Simulation summary

## clean Cu(111), reaction HfCl4 → HfCl3* + Cl* at a full inhibitor layer of 1,2,4-triazole (bound by triazole → C2H2N3* + ½ H2; 5.4 per nm²), 10 Pa gas pressure, 1.48 nm² cell
transition-state theory on r2SCAN+rVV10 results
remark: not checked against measurements; from a constrained structure, not a true saddle; the inhibitors move aside, over an unknown barrier; with estimated vibrations
Arrhenius activation energy for reaction from the adsorbed state (250 °C): 0.33 eV
log10 of the prefactor of the reaction from the adsorbed state in s⁻¹ at 250 °C: 13.1
log10 of the surface reaction rate constant relative to the adsorbed state, k in s⁻¹, T = 250 °C: 10.0
log10 of the back-reaction rate constant in s⁻¹ at 250 °C: 7.1
lg(r<sub>f</sub> / s⁻¹) per site, reverse reaction excluded, T = 250 °C: 4.1

## O-terminated TiN(111) (1 ML of O on the sites of the next N layer, with H on one third of the O atoms), surface Ti atom (bonded to 3 O, and to 2 O of the adsorbate; 0.8 Å above the adsorbate-free surface's top heavy atom) beside reacted O3 (split into O (on Ti) and O2 (on Ti)), surface coverage 1.08 nm⁻²
r2SCAN on r2SCAN+rVV10 geometries results
remark: an idealized termination; other products may be lower
ground-state QTAIM charge of Ti: 2.17 e
Bader charge of Ti with the core hole (hole charge included): 1.87 e